Calculated properties

crystal  space group  system  functional  remark  surface energy [J/m²]
SrMg2Pt (001)  Cmcm  16.2 Å slab  GGA-PBEsol  -  0.79
In2STe2  Imm2  (100) surface, 8.7 Å film  r²SCAN+D4  -  0.41
Ag2HgGeSSe3 (010)  Cm  16.6 Å slab  MS-B86bl  doubtful: it includes the strain energy of another functional's geometry  0.11
PbVO3Cl  Pnma  (001) surface, 3.6 Å film  GGA-PBEsol  -  0.25
Sr2PtH6  Cmce  (110) surface, 10.3 Å film  HSE06  -  0.57
La6AgIn5 (010)  Cmmm  8.2 Å slab  optPBE-vdW  doubtful: it includes the strain energy of another functional's geometry  0.84
potassium chromium disulfide (10-10)  P-3m1  6.2 Å slab  r²SCAN  -  0.55
HgP2 (11-20)  Cm  10.0 Å slab  MS-PBEl  doubtful: it includes the strain energy of another functional's geometry  0.34